DFT results

When a vacancy of N next to interstitial H in β-Si3N4 (space group P63/m) (on the N site with 3 Si neighbours at a mean 1.73 Å, net spin 1 μB at charge +1 and 0 μB at charge 0, in a metastable form at charge +1) is calculated with HSE06 (remark: one charge is never the lowest (negative U); from an extrapolated curve; such barriers missed their lab check, and real ones can be far lower), the classical electron capture barrier at charge +1 from the configuration coordinate diagram is 1.89 eV, the nonradiative electron capture barrier in the Marcus approximation, charge state +1 before capture is 1.94 eV, the classical hole trapping barrier from configuration-coordinate potential energy curves, defect charge 0 before capture is 0.08 eV and the Marcus barrier height for hole trapping at the defect with charge 0 is 0.10 eV.

We ran HISS on Co<sub>Ga</sub> in GaP (net spin 2 μB at charge 0 and 3 μB at charge -1) (remark: depends on the cell's size; from an extrapolated curve; such barriers missed their lab check, and real ones can be far lower) and found that its classical hole trapping barrier from configuration-coordinate potential energy curves, defect charge -1 before capture is 0.04 eV and its Marcus barrier height for hole trapping at the defect with charge -1 is 0.03 eV.

We ran HSE06 on Sb<sub>Zn</sub> in ZnTe (net spin 1 μB at charge +2 and 0 μB at charge +1) (remark: such barriers missed their lab check, and real ones can be far lower) and found that its classical hole trapping barrier from configuration-coordinate potential energy curves, defect charge +1 before capture is 0.01 eV and its Marcus barrier height for hole trapping at the defect with charge +1 is 0.01 eV.

We ran r2SCAN on Sr on Hf's site in HfZrO4 (space group Pc) (net spin 0 μB at charge 0 and 1 μB at charge -1) (remark: one charge is never the lowest (negative U); the host also self-traps holes; such barriers missed their lab check, and real ones can be far lower) and found that its classical hole trapping barrier from configuration-coordinate potential energy curves, defect charge -1 before capture is 0.45 eV.

When C<sub>O</sub> in alpha-Al<sub>2</sub>O<sub>3</sub> (space group R-3c) (net spin 1 μB at charge +3 and 0 μB at charge +2) is calculated with DD-r2SCAN (remark: it has rearranged away from the named sites; such barriers missed their lab check, and real ones can be far lower), the classical hole trapping barrier from configuration-coordinate potential energy curves, defect charge +2 before capture is 0.39 eV and the Marcus barrier height for hole trapping at the defect with charge +2 is 0.36 eV.

When a vanadium-for-gallium substitution in β-Ga<sub>2</sub>O<sub>3</sub> (space group C2/m) (on the Ga site with 6 O neighbours at a mean 2.00 Å, net spin 1 μB at charge +1 and 2 μB at charge 0) is calculated with HISS (remark: the host also self-traps holes; such barriers missed their lab check, and real ones can be far lower), the classical hole trapping barrier from configuration-coordinate potential energy curves, defect charge 0 before capture is 0.51 eV and the Marcus barrier height for hole trapping at the defect with charge 0 is 0.46 eV.

We ran HSE06 on a vacancy of B in BN (space group F-43m) (net spin 2 μB at charge +1 and 3 μB at charge 0, in a metastable form at charge +1) (remark: may be a broken-symmetry spin state; such barriers missed their lab check, and real ones can be far lower) and found that its classical hole trapping barrier from configuration-coordinate potential energy curves, defect charge 0 before capture is 0.01 eV and its Marcus barrier height for hole trapping at the defect with charge 0 is 0.01 eV.

When O on F's site in CaF2 (space group Fm-3m) (net spin 0 μB at charge +1 and 1 μB at charge 0) is calculated with r2SCAN (remark: one vibration describes it poorly; such barriers missed their lab check, and real ones can be far lower), the classical hole trapping barrier from configuration-coordinate potential energy curves, defect charge 0 before capture is 0.62 eV.